Calculated properties

InGaZnO4 (amorphous), In atom (bonded to 5 O; 3.27 Å from the defect) at interstitial H (charge -1; as a hydroxyl; nearest metals Ga at 2.3 Å, In at 2.8 Å, In at 2.9 Å, In at 3.2 Å and In at 3.3 Å); HSE06 on r²SCAN geometries (remark: such values missed their lab check, which had only other elements; a learned potential made the glass; it may ionize in a larger cell; metals trap two of the electrons, and in HSE06 such forms are almost never as stable as charge +1); quadrupole coupling C_Q of ¹¹⁵In 203 MHz